Simulation summary

Y$_4$Hf$_3$Zr$_3$O$_{18}$ [Cm, monoclinic], under 5 GPa pressure | MS2 (remark: doubtful) | hole effective mass (harmonic mean over directions) 1.297 m_e
Ca$_5$BiPO$_2$ [Cm, monoclinic] | DFT-LDA | hole effective mass (harmonic mean over directions) 0.547 m_e
C$_{12}$H$_{16}$CdN$_2$S$_8$ [C2/m, monoclinic], (010)-plane biaxial strain: +1.6% | DFT-LDA (remark: doubtful) | hole effective mass (harmonic mean over directions) 3.093 m_e
Cs$_2$AuH$_5$ [I4mm, tetragonal], (001)-plane biaxial strain: -3% | DFT (r2SCAN) | hole effective mass (harmonic mean over directions) 1.354 m_e | strain energy E$_s$ 2.266 meV/atom | average in-plane stress (σ$_{xx}$ + σ$_{yy}$)/2 (tensile > 0) -0.536 GPa
ScTiTaO$_6$ [P$\bar{3}$1c, trigonal] | DFT (r2SCAN) | hole effective mass (harmonic mean over directions) 1.195 m_e
ZnSe [P4$_2$/mnm, tetragonal] | DFT-LDA | hole effective mass (harmonic mean over directions) 0.328 m_e [experiment: ZnSe (F-43m): hole mass 0.6 m_e (density-of-states)]
CBrN [I4mm, tetragonal] | optB88-vdW (remark: doubtful) | hole effective mass (harmonic mean over directions) 1.510 m_e
Li$_2$CdSTe [P3m1, trigonal], (0001)-plane biaxial strain: +3% | DFT (r2SCAN) | hole effective mass (harmonic mean over directions) 0.443 m_e | strain energy E$_s$ 8.717 meV/atom | average in-plane stress (σ$_{xx}$ + σ$_{yy}$)/2 (tensile > 0) 1.990 GPa